Simulation summary

Cu7Zn in Fm-3m, #225
functional: HSE03+SOC
electronic DOS in a window of about ±0.2 eV centered on the Fermi energy: 0.244 states/eV per atom

In2Ga2N3As in Cm, #8
functional: PBEsol
electronic DOS in a window of about ±0.2 eV centered on the Fermi energy: 0.117 states/eV per atom
isotropic shear modulus μ (Hill approximation): 35.81 GPa
modulus of elasticity (Hill average): 96.63 GPa
Hill-averaged Poisson ratio: 0.349
Vickers hardness H_V from an empirical formula: 5.407 GPa
polycrystalline longitudinal sound velocity: 4.928 km s⁻¹

B19 TiNi in Pmma
functional: LDA
remark: doubtful: the average over energy may be far from the value at the Fermi level itself, and can even change the other way
electronic DOS in a window of about ±0.2 eV centered on the Fermi energy: 1.072 states/eV per atom

CoTi5 in Cmmm, #65
functional: PBEsol
electronic DOS in a window of about ±0.2 eV centered on the Fermi energy: 1.348 states/eV per atom
isotropic shear modulus μ (Hill approximation): 45.31 GPa
modulus of elasticity (Hill average): 122.0 GPa
Hill-averaged Poisson ratio: 0.346
polycrystalline longitudinal sound velocity: 5.941 km s⁻¹
transverse sound velocity v_t of the polycrystalline aggregate: 2.884 km s⁻¹

Zn3AuCa in I4mm, #107
functional: WC
electronic DOS in a window of about ±0.2 eV centered on the Fermi energy: 0.446 states/eV per atom

Ni2PtTa in I4/mmm, #139
functional: PBEsol
electronic DOS in a window of about ±0.2 eV centered on the Fermi energy: 0.404 states/eV per atom
mean Fermi speed: 4.344 10⁵ m/s
isotropic shear modulus μ (Hill approximation): 108.2 GPa
modulus of elasticity (Hill average): 285.1 GPa
single-crystal elastic constant C11: 377.1 GPa
single-crystal elastic constant C12: 232.4 GPa

AlBAsSb in Pmm2, #25, +4.5% strain applied along the [001] axis
functional: LDA
electronic DOS in a window of about ±0.2 eV centered on the Fermi energy: 0.100 states/eV per atom

GeSn in Pmna, #53
functional: PBEsol
electronic DOS in a window of about ±0.2 eV centered on the Fermi energy: 0.107 states/eV per atom

ZrTiSSe3 in P3m1, #156, cell parameters taken from TiMoSSe3
functional: LDA
electronic DOS in a window of about ±0.2 eV centered on the Fermi energy: 0.443 states/eV per atom

Cu2ZrSc in P4mm, #99
functional: LDA
electronic DOS in a window of about ±0.2 eV centered on the Fermi energy: 0.830 states/eV per atom
mean Fermi speed: 2.875 10⁵ m/s

IrMoZrTi in F-43m, #216
functional: TPSS
electronic DOS in a window of about ±0.2 eV centered on the Fermi energy: 0.849 states/eV per atom
mean Fermi speed: 3.598 10⁵ m/s

In4NAs3 in Amm2, #38
functional: v2-sregTM
electronic DOS in a window of about ±0.2 eV centered on the Fermi energy: 0.145 states/eV per atom